Task: estimate the r²SCAN+rVV10 result for Pn-3m Cu2O(111) on P63/mmc K3Sb(0001).
Answer: work of separation 1.18 J/m², shortest distance across 2.46 Å and interface dipole 3.17 eV

Q: What does r²SCAN+rVV10 give for Ir (111) on an Au (110) substrate, coincidence cell 4?
A: The work of separation is 3.05 J/m², the shortest distance across is 2.66 Å and the contact potential is 0.555 eV.

Q: What does r²SCAN+rVV10 give for Co₂Si (101) on a PdAs₂ (111) substrate?
A: The work of separation is 3.24 J/m², the shortest distance across is 2.19 Å and the contact potential is 0.137 eV.

Task: estimate the r²SCAN+rVV10 result for P63/mmc Mg(0001) on R-3m Bi4Se3(0001).
Answer: work of separation 0.622 J/m², shortest distance across 2.67 Å and contact potential -1.09 eV

Q: What does r²SCAN+rVV10 give for Fm-3m ThO2(110) on F-43m AlAs(110)?
A: The work of separation is 1.84 J/m², the shortest distance across is 1.80 Å and the interface dipole is -3.18 eV.

Task: estimate the r²SCAN+rVV10 result for Fm-3m Na2O(111) on Pnma Ca3AsN(110).
Answer: work of separation 0.926 J/m², shortest distance across 2.17 Å and interface dipole -0.743 eV

Q: What does r²SCAN+rVV10 give for P-6m2 GaSe(0001) on R-3m NaScO2(10-14), fit 2?
A: The work of separation is 0.332 J/m², the shortest distance across is 3.05 Å and the interface dipole is 0.164 eV.

Q: What does r²SCAN+rVV10 give for Hf (0001) on a KLaS₂ (101̄4) substrate, coincidence cell 4 (remark: this method failed a lab check: work of separation)?
A: The work of separation is 1.25 J/m².

Q: What does r²SCAN+rVV10 give for TbHg (100) on a NbGa₃ (112) substrate?
A: The work of separation is 2.93 J/m², the shortest distance across is 2.82 Å and the contact potential is -1.01 eV.

Q: What does r²SCAN+rVV10 give for Fm-3m BaF2(110) on Fd-3m ZnGa2O4(110)?
A: The work of separation is 0.931 J/m², the shortest distance across is 1.98 Å and the interface dipole is -2.11 eV.

Task: estimate the r²SCAN+rVV10 result for Pt(001) on LaInO3(100) (orthorhombic perovskite structure) (remark: this method failed a lab check: a work of adhesion's change between two substrates).
Answer: work of separation 1.85 J/m², work of adhesion (at most twice the metal's surface energy) 1.85 J/m² and contact angle 105 degrees

Q: What does r²SCAN+rVV10 give for CaCN₂ (011̄2) on a CuInSe₂ (103) substrate?
A: The work of separation is 0.563 J/m², the shortest distance across is 2.34 Å and the interface dipole is -2.20 eV.

Q: What does r²SCAN+rVV10 give for Re (101̄0) on a BP (110) substrate, coincidence cell 2 (remark: this method failed a lab check: work of separation)?
A: The work of separation is 3.66 J/m².

Task: estimate the r²SCAN+rVV10 result for Li₂S (111) on a Sr₂Si (100) substrate.
Answer: work of separation 0.778 J/m², shortest distance across 2.60 Å and interface dipole -0.318 eV

Task: estimate the r²SCAN+rVV10 result for NiSb (101̄0) on an YB₆ (111) substrate.
Answer: work of separation 0.704 J/m², shortest distance across 2.44 Å and contact potential 0.516 eV

Task: estimate the r²SCAN+rVV10 result for bilayer NbNi₂Te₂ (remark: this method failed a lab check: work of separation).
Answer: work of separation 0.375 J/m²